dissociation of TiH2F2 into TiHF2 and H in the gas phase by CCSD(T)//ωB97X-D3(BJ) (remark: not checked against measurements) => bond dissociation energy (BDE) at 0 K 2.44 eV
otherwise hydrogen-covered silicon (110) face, band of the twist of SiH2 bonded to C and Si (mixed with the rock of CH3 bonded to Si; bend of SiH bonded to three Si; one mode per cell) at the reacting site after the step SiH3CH3(g) → SiH2CH3* + H* (at two bonded surface atoms (bare Si and bare Si)), 1.3 nm² cell by GGA-PBEsol (remark: not checked against measurements; the product may have lower forms) => surface-normal component of the infrared intensity per cell 0.0 km/mol
rutile SnO2, Sn-site Ta, charge +1, atom: O with 1 Ta at 2.00 Å and 2 Sn at 2.11 to 2.12 Å, 2.0 Å from the defect by r²SCAN => net Bader charge on O in the ground state -1.26 e, shift in the QTAIM atomic charge of O from its value in the defect-free crystal 0.03 e
monoclinic (P21/c) ZrO2 with Ge on 6.25% of the cation sites, clamped to the polar phase's (001) plane at -3% biaxial strain, in its own lowest orientation, one quasi-random Zr30Ge2O64 cell by LDA (remark: not checked against measurements) => energy relative to the polar orthorhombic Pca2_1 film -41.9 meV per formula unit
alpha-Al2O3 (space group R-3c), C on O's site next to N on O's site, charge 0, spin 1/2, about C1 symmetry, nucleus: C with 1 N at 1.54 Å and 3 Al at 1.94 to 2.04 Å, part of the defect and with the most spin by DD-PBE0 on HSE06 geometries => ¹³C Fermi contact term a 52.4 MHz, ¹³C anisotropic hyperfine parameter b (A∥ = a + 2b) 62.1 MHz, Voronoi spin population of the atom 0.635 electrons
Sm(Hf) substitutional point defect at the 180° domain wall with (010) wall plane in FE orthorhombic Pca2_1 Hf0.5Zr0.5O2, with the tetragonal pattern reversed and the polar layers in register, which is locally Pbca, cations ordered in planes that alternate along c, charge -1, defect at (0, 0, 0) of the non-polar parent's cell, one defect per 53 Å² of wall, wall moving with oxygen crossing the cation plane by PBEsol on r²SCAN+rVV10 geometries (remark: not checked against measurements; uncorrected for its images' field, which can attract the wall) => ΔE‡ of the domain-wall step through the defect, easier direction 0.773 eV, energy barrier for the domain wall to step through the defect in the harder direction 0.834 eV, highest overall energy barrier for domain-wall motion past the defect in the easier direction 0.809 eV, ΔE_barrier for the DW to pass the defect, overall, harder direction 0.863 eV
Ir(111), with a quarter layer of O in fcc hollows (2×2), reaction Ru(EtCp)2 → C14H17Ru* + H* (dissociative adsorption), 1.02 nm² cell by RPBE//r²SCAN+rVV10 (remark: r2SCAN+rVV10 missed its lab check on barriers; a higher saddle may lie on the way) => E_a (relative to the adsorbed state) 0.97 eV, relative energy of the transition state (zero = separated reactants) 1.45 eV, energy barrier of the reverse step 0.25 eV, max(E_j − E_i) over all states i and later states j of the reaction path 1.45 eV
the asymmetric 34.3° tilt grain boundary about [110], (-6 6 5)/(1 -1 -3) in bcc Mo by r²SCAN => largest interstitial void radius (void center to nearest nucleus) 2.20 Å
ordered Hf0.5Zr0.5O2 (space group P-1, no. 2), Hf-site Si, an ordered alloy by G₀W₀@r²SCAN + r²SCAN relaxation energies (remark: the host's gap may be too narrow; not converged with the cell's size; not checked against measurements) => E(-1/-2) - E_VBM 5.09 eV
dissociation of SiF2ClI into SiF2I and Cl in the gas phase by CCSD(T)//ωB97X-D3(BJ) (remark: not checked against measurements) => bond dissociation energy (BDE) at 0 K 4.79 eV
pyridine adsorbed on hydroxylated hexagonal La2O3(0001), with 10.0 OH per nm², coverage 0.83 per nm², intact by HSE06-D3//r²SCAN+rVV10 (remark: not checked against measurements; one of several forms of this termination; the surface is metastable, as it has a lower form) => ΔE_ads (negative means binding) -0.84 eV
Ge (space group Fd-3m, no. 227), platinum interstitial at a coherent twin boundary (CTB) lying on (111), charge 0 by r²SCAN (VASP) (remark: not checked against measurements) => segregation energy at the lowest-energy site in the fault (negative = bound) -0.165 eV
NiSi (space group Pnma), MnP-type structure, axes b < a < c, in tension along [010], other stresses relaxed by r²SCAN => elastic modulus E in the small-strain limit 95 GPa
sinoite (Si2N2O), complex formed by an interstitial H atom and antisite N on the O sublattice, charge -1, spin 1/2, about Cs symmetry, nucleus: Si with 4 N at 1.70 to 1.82 Å, with the most spin, mean of 2 alike by DD-PBE0 on HSE06 geometries (remark: this charge is never the stable one; the isotropic part lacks core polarization) => ²⁹Si isotropic hyperfine coupling constant -84.0 MHz, A_dip(²⁹Si) (A∥ = A_iso + 2A_dip) -18.6 MHz
wurtzite-structure Al0.75Sc0.25N with 8.33% of its cation sites occupied by Ga, (0001) film at -3% biaxial strain, one quasi-random Al32Sc12Ga4N48 cell, single domain by GGA-PBEsol (remark: not checked against measurements) => e33 piezoelectric coefficient 1.32 C/m2, e31 piezoelectric coefficient -0.78 C/m2, e15 piezoelectric coefficient -0.51 C/m2, effective piezoelectric stress coefficient e31,f of a clamped film -1.35 C/m2
alpha-quartz SiO2 (space group P3221, no. 154), Si-site Pt by HSE06 => shortest Pt–O separation, defect charge +1 1.83 Å, displacement of Pt from the lattice site in charge state +1 0.20 Å, shortest Pt–O separation, defect charge 0 1.90 Å, displacement of Pt from the lattice site in charge state 0 0.06 Å, shortest Pt–O separation, defect charge -1 1.93 Å, displacement of Pt from the lattice site in charge state -1 0.12 Å